Simulation summary

With r2SCAN meta-GGA, we obtain for HfTiAl2 [P4/mmm] (shear strain of +1.5% between the [001] and [110] directions) a density of states within about 0.2 eV of the Fermi level of 0.718 states/eV per atom, a mean Fermi velocity of 4.572 10⁵ m/s, an energy relative to the unstrained cell of 1.425 meV/atom and a shear stress of 1.750 GPa.